Simulation summary

- sulfur impurity at the (112̄2)[11̄00] symmetric tilt boundary in hexagonal close-packed ruthenium, Ru-site substitution at the site of greatest compression, GB area per solute 0.95 nm²: DFT-r2SCAN (remark: this method missed its lab check) solute binding energy relative to a substitutional site in bulk Ru, negative if bound -0.24 eV